Hg₂TeS (space group Fmmm), under 4 GPa pressure; DFT-PBEsol; lattice constant a: 7.243 Å; lattice constant b: 8.852 Å; lattice constant c: 11.46 Å; density: 10.14 g/cm³; mean distance to the nearest neighbour: 2.713 Å
SnO2 (space group P63mc), +4.5% biaxial strain in the (0001) plane; PBE+D3(BJ) (remark: doubtful); lattice constant c: 8.086 Å
NaZnAs (space group P4/nmm); DFT-PBEsol; shear modulus (Hill average): 23.58 GPa; Young's modulus (Hill average): 59.75 GPa; elastic constant C11: 101.4 GPa; elastic constant C12: 15.63 GPa; elastic constant C13: 21.72 GPa
Mo₆RhPt (space group P4/mmm); DFT-r2SCAN; density of states within about 0.2 eV of the Fermi level: 0.897 states/eV per atom
PbAl₂HfO₆ (space group I-42m), under 10 GPa pressure; PET-OMat-S (machine-learned potential); volume: 10.1 Å³/atom
antarcticite (CaH₁₂O₆Cl₂); SevenNet-l3i5 (machine-learned potential); energy of formation: -1.22 eV/atom; vs measured: formation enthalpy = -2609 kJ/mol (298 K)
Zn2ScAl3O8 (space group Cm); DFT-PBE; mean electron mass: 0.37 m_e
Ge₂CO₂ (space group I-4m2); DFT (LDA); lowest optical phonon at the zone centre (negative if imaginary): 178.4 cm⁻¹